DFT results

DD-RSH-CAM gives a Ba_Ga center in GaInZnO4 in R3m, rhombohedral (remark: a lower state may be missing; the carriers may be the host's own; a charge may not be stable; the host's gap may be too wide; this method missed its lab check) an ε(+1/0) − E_v of 0.23 eV and an E_c − ε(+1/0) of 4.24 eV.
RPBE gives SiO2 in P3121, trigonal (α-quartz type, under purely uniaxial tensile stress along [2-1-10]) (remark: not checked against measurements; in r2SCAN an instability sets in before the peak; the crystal gives way abruptly) an engineering tensile strain at peak stress of 30 %.